DFT results

r2SCAN+D3(BJ) gives CSe2 in P4_2/mnm, no. 136 (external pressure of 6 GPa) a CBM effective mass of 0.53 mₑ.
LDA predicts that Ir4CoAl5 in P4/mmm, no. 123 has a net magnetic moment μ of 0.00 μ_B/atom.
r2SCAN gives TaCoPtAl5 in Pmm2, no. 25 (lattice parameters set to TaCoNiAl5 values) a B0 of 189 GPa.
HSE06 gives Ni10HgAu in C2/m, no. 12 (strained +4.5% in shear between [010] and [100]) a calculated electronic band gap of 0.00 eV.
mBEEF predicts that Rh3Zn2Sb in P-3m1, no. 164 (-2.4% uniaxial deformation along [11-20]) has a N(E) within ~0.2 eV of EF of 0.366 states/eV per atom.
HSE03 gives SrMoS3 in Pm-3m, no. 221 (external pressure of 6 GPa) a calculated electronic band gap of 0.00 eV.
MACE-MPA-0 (machine-learned potential) predicts that Mg3Y3PtCoAl in P-6, no. 174 has a volume per atom of 21.9 A^3/atom.
r2SCAN gives Fe3Ni in P2/m, no. 10 a N(E) within ~0.2 eV of EF of 0.590 states/eV per atom, an avg. Fermi velocity vF of 4.112 10⁵ m/s, a spin polarization near the Fermi level of -57.94 % and a maximum local spin moment of 2.753 μ_B.